DFT results

compound; theory; remark; result
a-GeSbSe (atomic ratio Ge:Sb:Se = 25:15:60); r2SCAN+rVV10; a learned potential made the glass; "average Z*(Ge) 2.44 e; average Z*(Sb) 2.65 e; average Z*(Se) -1.67 e"
a-GeTeSe (atomic ratio Ge:Te:Se = 21:11:68); r2SCAN+rVV10; a learned potential made the glass; "average Z*(Ge) 2.47 e; average Z*(Se) -0.84 e; average Z*(Te) 0.55 e"
a-AsTeSe (atomic ratio As:Te:Se = 26:33:41); r2SCAN+rVV10; a learned potential made the glass; "average Z*(As) 1.71 e; average Z*(Se) -1.34 e; average Z*(Te) 0.32 e"
amorphous Zn62Ga17Si12In9 oxide; r2SCAN+rVV10; a learned potential made the glass; "average Z*(Ga) 2.84 e; average Z*(In) 3.23 e; average Z*(O) -1.97 e; average Z*(Si) 3.19 e; average Z*(Zn) 2.11 e"
a-Hf24Ti9.3O66.7; r2SCAN+rVV10; a learned potential made the glass; "average Z*(Hf) 5.14 e; average Z*(O) -2.51 e; average Z*(Ti) 4.73 e"
a-In19.5Ga11.4Zn11.4O57.7; r2SCAN+rVV10; a learned potential made the glass; "average Z*(Ga) 2.93 e; average Z*(In) 3.21 e; average Z*(O) -2.09 e; average Z*(Zn) 2.16 e"
amorphous Zr60Ta23Ge17 oxide; r2SCAN+rVV10; a learned potential made the glass; "average Z*(Ge) 3.85 e; average Z*(O) -2.42 e; average Z*(Ta) 5.78 e; average Z*(Zr) 5.22 e"
amorphous Al61P25Si14 oxide; r2SCAN+rVV10; a learned potential made the glass; "average Z*(Al) 2.79 e; average Z*(O) -1.66 e; average Z*(P) 3.53 e; average Z*(Si) 3.15 e"
a-B18.9Si11Zn5.3P2.6O62.2; r2SCAN+rVV10; a learned potential made the glass; "average Z*(B) 2.25 e; average Z*(O) -1.58 e; average Z*(P) 3.46 e; average Z*(Si) 3.27 e; average Z*(Zn) 1.96 e"
amorphous In54Zn34Si6Sn6 oxide; r2SCAN+rVV10; a learned potential made the glass; "average Z*(In) 3.21 e; average Z*(O) -2.08 e; average Z*(Si) 3.28 e; average Z*(Sn) 3.85 e; average Z*(Zn) 2.14 e"
a-Si–Al–O–N (26.4 at.% Si, 14.8 at.% Al, 26.5 at.% O and 32.3 at.% N); r2SCAN+rVV10; a learned potential made the glass; "average Z*(Al) 2.82 e; average Z*(N) -2.30 e; average Z*(O) -1.96 e; average Z*(Si) 3.20 e"
amorphous Sn39Ga22Zn22Al17 oxide; r2SCAN+rVV10; a learned potential made the glass; "average Z*(Al) 2.90 e; average Z*(Ga) 3.02 e; average Z*(O) -2.01 e; average Z*(Sn) 3.99 e; average Z*(Zn) 2.17 e"